{"formula": "a stack of MoSe2, MoSe2 and WSe2 (bottom to top) in AbA BaB AcA stacking", "case": "sites lettered from the bottom, anions in capitals, strained to a common lattice", "xc": "HSE06 on r2SCAN+rVV10 geometries", "remark": "not checked against measurements", "layer 2 contribution to the CBM (layers counted from the bottom) [%]": 53, "layer 3 contribution to the CBM (layers counted from the bottom) [%]": 6}
{"formula": "stack of MoS2, WS2 and WS2 (bottom to top) in AbA BcB AbA stacking", "case": "sites lettered from the bottom, anions in capitals, strained to a common lattice", "xc": "r2SCAN+rVV10", "remark": "not checked against measurements", "layer 2 contribution to the CBM (layers counted from the bottom) [%]": 0.00, "layer 3 contribution to the CBM (layers counted from the bottom) [%]": 0.00}